{"formula": "CdHgTe₂", "sg": "Cm, no. 8", "xc": "Stillinger-Weber (force field)", "configurational energy relative to the ordered Cm structure containing 39% unlike pairs [meV atom⁻¹]": 0.009}